First-principles data

ordered Ba₀.₈₇₅Ca₀.₁₂₅O₂ [Cm, no. 8] by DFT-PBEsol => total magnetic moment per atom 0.00 μ_B/atom